Calculated properties

When a surface Rh atom (bonded to H and 9 Rh, and to Si of the adsorbate; 0.1 Å above the adsorbate-free surface's top heavy atom) beside reacted SiH2I2 (split into SiH (on Rh), H (on Rh) and 2 × I (on Rh)) on bare Rh(111) (coverage 1.01 per nm²) is calculated with r2SCAN ΔSCF on r2SCAN+rVV10 geometries (remark: its lab check passed, but had no case like this; other products may be lower), the binding energy of the Rh 3d5/2 photoemission line (zero at the Fermi level, calibrated using one measured line) is 307.07 eV, the binding energy offset of the rhodium 3d5/2 photoemission peak from the substrate's own peak is -0.15 eV, the initial-state contribution to the substrate-referenced rhodium 3d5/2 binding-energy shift is -0.40 eV and the core-hole screening contribution to the Rh 3d5/2 BE shift relative to the substrate signal is 0.25 eV.